Simulation summary

PBEsol+D3(BJ) gives a sheet of At [Cmce] (4 layers) an ionization energy of 5.7 eV.
DFT (r2SCAN) predicts that the (010) surface of OsBiSe (osmium bismuth selenide) [P2_1/c] (12.8 Å film) has an ionization energy of 4.6 eV.
r2SCAN+rVV10 predicts that a (100)-oriented ordered GaAs0.4Sb0.6 surface [I-4m2] (8.4 Å film) has an ionization energy of 4.8 eV.
HISS+SOC predicts that a (100)-oriented BrNZn2 surface [Pna2_1] (12.4 Å film) has an ionization energy of 6.7 eV.
r2SCAN+D3(BJ) predicts that a free-standing 2D crystal of SSeW [Pnma] (2 layers) has an ionization energy of 5.3 eV.
Experimentally, CdTe (F-43m) has an ionisation energy of 5.78 eV. DFT (r2SCAN) gives a (10-10)-oriented hexagonal CdTe surface (15.8 Å film) an ionization energy of 5.5 eV.
r2SCAN+D3(BJ) gives the (100) surface of Mg2C3 [C2/m] (4.7 Å film) an ionization energy of 4.4 eV.
DFT (r2SCAN) predicts that the (100) surface of CaBiS2Cl [C2/m] (6.6 Å film) has an ionization energy of 5.5 eV.